DFT results

Task: estimate the PBEsol on HSE06 geometries result for the Fe(Ga)-In(Ga) complex in alpha-GaN (Q = 0, S = 5/2, point group ~Cs).
Answer: total spin population on the Fe atoms 3.82 electrons, total spin population on the Ga atoms 0.17 electrons, total spin population on the In atoms 0.01 electrons and total spin population on the N atoms 1.00 electrons

Q: What does r²SCAN on HSE06 geometries give for Fe on Ga's site next to Li on Ga's site in β-Ga2O3 in C2/m (charge -2, spin 5/2, on the Ga site with 6 O at a mean 2.00 Å and the Ga site with 6 O at a mean 2.00 Å, about C1 symmetry)?
A: The total spin population on the Fe atoms is 4.17 electrons, the total spin population on the Ga atoms is 0.05 electrons, the total spin population on the Li atoms is 0.00 electrons and the total spin population on the O atoms is 0.78 electrons.